DFT results

Fe<sub>4</sub>Al<sub>3</sub>GaGe<sub>4</sub> (I4mm) | DFT (PBEsol) | mean density of states in a window of roughly ±0.4 eV centred on E<sub>F</sub>: 0.645 states/eV per atom
ordered Ta<sub>0.375</sub>Nb<sub>0.625</sub> (P4/mmm) | mBEEF | ΔH<sub>f</sub>: 0.00 eV/atom
HfTiTe4 (P2/m), at 1.5 GPa | r2SCAN+rVV10 | cell volume per atom: 27.7 Å3/atom
CdO (Fm-3m), (001)-plane biaxial strain: +1.2% | DFT (r2SCAN) | calculated density: 8.087 g/cc | ⟨d<sub>NN</sub>⟩: 2.325 Å | shortest bond length from O to its first coordination sphere: 2.325 Å | d<sub>max</sub> from O to its first coordination shell: 2.381 Å | strain perpendicular to the (001) plane: -1.185 %; vs observed: unstrained CdO (cubic, Fm-3m): density 8150 kg/m³ (298 K)
B2 IrAl (Pm-3m) | PBEsol+SOC | mean density of states in a window of roughly ±0.2 eV centred on E<sub>F</sub>: 0.247 states/eV per atom
Y<sub>2</sub>ZrN<sub>3</sub> (P-3m1) | DFT (r2SCAN) | (ρλ)_c: 30.39 10⁻¹⁶ Ω m²
BeCdZn<sub>2</sub>Te<sub>4</sub> (P-4m2) | DFT (r2SCAN) | calculated density: 5.537 g/cc | ⟨d<sub>NN</sub>⟩: 2.613 Å | lattice parameter a: 4.298 Å | c-axis length: 12.38 Å | mean bond length between the Be site and its 4 nearest neighbours: 2.520 Å
PbNbNO<sub>2</sub> (I4cm) | DFT (PBEsol) | cell volume per atom: 13.5 Å3/atom
HfNiCuSi<sub>2</sub> (I-4m2) | DFT (r2SCAN) | softest optical mode frequency at q = 0 (negative if unstable): 133.5 1/cm
AgIn3P2Se2 (P-4m2) | PET-OMAD-S (machine-learned potential) (remark: without LO-TO splitting) | highest phonon wavenumber at q = 0 (without LO–TO splitting): 318 1/cm
TaW<sub>2</sub> (Cmme) | LAK | cell volume per atom: 17.0 Å3/atom
LaScP2 (P4/mmm) | HSE12s | softest optical mode frequency at q = 0 (negative if unstable): 22.58 1/cm